Calculated properties

Na2TaNbO6 (Amm2), +2.4% uniaxial strain along [010]
functional: HSE06@PBE
calculated lowest direct bandgap: 4.519 eV

zincblende SnC (F-43m), +1.6% axial strain in the [110] direction
functional: HSE06@PBE
calculated lowest direct bandgap: 1.413 eV